First-principles data

Formula	Space group	System	Method	me* [mₑ]	experimental value
cubic cesium germanium bromide	-	-	PBE	0.14	-
Ga3PAsSb	Imm2	-1.2% uniaxial strain along [001]	GLLB-SC	0.06	-
wurtzite gallium phosphide	-	-1.5% equibiaxial strain in (0001)	LDA	0.30	unstrained GaP (zincblende, F-43m): electron mass 0.35 m_e
PbHgSSe	#156	-	PBEsol	0.21	-